First-principles data

| compound | space group | case | theory | remark | work function [eV] |
|---|---|---|---|---|---|
| Sc4Ge2O (100) surface | I4/mmm, No. 139 | slab thickness = 4.1 Å | r2SCAN+rVV10 | - | 3.1 |
| rock-salt GaTe | Fm-3m | (001) surface, 8.7 Å film | HSE06 | doubtful | 4.8 |
| LaNiGeN (100) surface | P4/nmm, No. 129 | slab thickness = 5.7 Å | optB88-vdW | - | 2.9 |
| RhCoAl2 (110) surface | Fm-3m, No. 225 | slab thickness = 4.1 Å | r2SCAN | - | 4.8 |